First-principles data

ordered Ta₀.₂₅Nb₀.₇₅Se₂ (P2/m), -1.5% axial strain in the [100] direction | PBEsol | longest Nb–X distance (X = first-shell neighbor) 2.598 Å
N₅NbTi₄ (C2/m), +2.25% equibiaxial strain in (100) | PBE | longest Nb–X distance (X = first-shell neighbor) 2.215 Å | lattice strain perpendicular to the (100) planes -1.526 %